Simulation summary

We ran HSE06 hybrid DFT on a Ni3Co2(110) slab (space group I4/mmm, no. 139) (5.2 Å slab) and found that its calculated band gap is 0.00 eV.